Crystal & Space group & Functional & Lowest optical phonon at the zone centre (negative if imaginary) [cm⁻¹] \\
\hline
KScSSe & R3m & DFT-r2SCAN & 112.9 \\